First-principles data

r2SCAN with HSE06 band edges predicts that Al_{Zn} in MgZnO2 (Pmc21) (growth conditions giving the lowest defect formation energy) has a formation energy with Fermi level at valence band top (charge +1) of -2.85 eV and a formation energy with Fermi level at valence band top (charge 0) of 0.92 eV.